First-principles data

| Formula | Space group | Functional | Result |
|---|---|---|---|
| LiGaSnO4 | Imma | r2SCAN + spin-orbit coupling | valence spin splitting 0.00 meV; valence spin splitting coefficient α 0.00 eV Å; conduction spin splitting 0.00 meV; conduction spin splitting coefficient α 0.00 eV Å |
| Cu3Zn2 | R-3m | r2SCAN | formation energy -0.05 eV per atom |
| PdAu6Al2 | C2/m | r2SCAN | mean interband ε2 from 800 to 2500 nm 42 |
| Ac2O2(O2) | C2/m | r2SCAN | distance to the next valence band 0.16 eV |
| Sr3In | P4/mmm | r2SCAN | interband ε2 (0.5 eV) 68; interband ε2 (0.75 eV) 45; interband ε2 (1 eV) 24; interband ε2 (1.25 eV) 15; interband ε2 (1.5 eV) 10; interband ε2 (2 eV) 5.2 |
| Ra2YCu2CoO7 | Pmmm | r2SCAN+U | volume 14.0 Å³ per atom |
| Mg6NiIn3 | Pnnm | r2SCAN | unscreened plasma energy of free electrons 4.80 eV; least unscreened plasma energy over polarisations 4.26 eV; lowest plasmon 11.59 eV; plasmonic quality −ε1/ε2 at 633 nm 0.85; sunlight absorbed by an opaque piece 22 %; daylight through a 10 nm film 16 % |
| Sr3O2(PO4) | Cmc2_1 | r2SCAN shifted to the HSE06 gap | refractive index at 589 nm (along a) 1.69; refractive index at 589 nm (along b) 1.67; refractive index at 589 nm (along c) 2.80 |
| CaSn2Ge | P4/mmm | r2SCAN | mean Bader basin volume (Ca) 13.9 Å³; mean Bader basin volume (Sn) 28.7 Å³; mean Bader basin volume (Ge) 26.6 Å³ |
| La5Bi4As | I4/mmm | r2SCAN+rVV10 | reflectance (450 nm) 38 %; reflectance (550 nm) 37 %; reflectance (633 nm) 35 %; reflectance (650 nm) 36 % |
| TiNi3Zn2 | P-3m1 | r2SCAN | mean Bader basin volume (Ti) 9.3 Å³; mean Bader basin volume (Ni) 13.2 Å³; mean Bader basin volume (Zn) 11.7 Å³ |
| C14H12CdO8S | P2/c | r2SCAN+rVV10 | bulk over shear modulus 2.95; longitudinal sound speed 3.59 km/s; transverse sound speed 1.74 km/s; mean sound speed 1.95 km/s; Debye temperature 269 K; minimum lattice thermal conductivity 0.84 W/(m K) |
| ordered Zr0.5Ti1.5As | I4mm | r2SCAN | reflectance (450 nm) 46 %; reflectance (550 nm) 50 %; reflectance (633 nm) 55 %; reflectance (650 nm) 55 % |
| Rb2TcI2Cl4 | I4/mmm | r2SCAN+rVV10 | distance to the next valence band of its spin 0.00 eV |
| Ta4VW3 | Pmmm | r2SCAN | states at the Fermi level per eV per atom of its element (Ta 5d) 0.55; states at the Fermi level per eV per atom of its element (V 3d) 1.09; states at the Fermi level per eV per atom of its element (W 5d) 0.61 |
| LiAgZnF4 | Imma | r2SCAN | field gradient Vzz (Li) 0.185 ×10²¹ V/m²; field gradient's asymmetry (Li) 0.37; quadrupole coupling size (Li) 0.179 MHz; highest NQR line (Li) 0.092 MHz; field gradient Vzz (Ag) 6.77 ×10²¹ V/m²; field gradient's asymmetry (Ag) 0.22 |
| RbTaTe3 | P6_3/mmc | r2SCAN+rVV10 | band centre from the Fermi level (filled shells, Te 5p) -2.53 eV |
| CuCoAlO4 | P4122 | r2SCAN+U | field gradient Vzz (Cu) 0.90 ×10²¹ V/m²; field gradient's asymmetry (Cu) 0.01; quadrupole coupling size (Cu) 4.78 MHz; highest NQR line (Cu) 2.39 MHz; field gradient Vzz (Co) -1.70 ×10²¹ V/m²; field gradient's asymmetry (Co) 0.59 |
| La3BiN | P6_3/mmc | r2SCAN+rVV10 | elastic constant (C11) 97.1 GPa; elastic constant (C12) 52.2 GPa; elastic constant (C13) 30.1 GPa; elastic constant (C33) 111 GPa; elastic constant (C44) 29.7 GPa |
| SrCuCrTe3 | Cmcm | r2SCAN+rVV10 | electrons per atom (filled shells, Te 5p) 4.8; band centre from the Fermi level (filled shells, Te 5p) -2.95 eV |
| ordered Mg0.5Cd0.5S | Pmn2_1 | r2SCAN | field gradient Vzz (Mg) 1.09 ×10²¹ V/m²; field gradient's asymmetry (Mg) 0.24; quadrupole coupling size (Mg) 5.27 MHz; highest NQR line (Mg) 1.56 MHz; field gradient Vzz (Cd) -9.96 ×10²¹ V/m²; field gradient's asymmetry (Cd) 0.81 |
| BaSrYNbO6 | F-43m | r2SCAN | mean Bader charge (Ba) 1.58 e; mean Bader charge (Sr) 1.66 e; mean Bader charge (Y) 2.20 e; mean Bader charge (Nb) 2.88 e; mean Bader charge (O) -1.39 e |
| Mn6Ge2CN | P-4m2 | r2SCAN | resistivity times mean free path along worst axis 18.5 ×10⁻¹⁶ Ω m² |
| LaCoGaN | P4/nmm | r2SCAN | unscreened plasma energy of free electrons 2.91 eV; least unscreened plasma energy over polarisations 1.94 eV; lowest plasmon 13.10 eV; plasmonic quality −ε1/ε2 at 633 nm 0.04; sunlight absorbed by an opaque piece 50 %; daylight through a 10 nm film 37 % |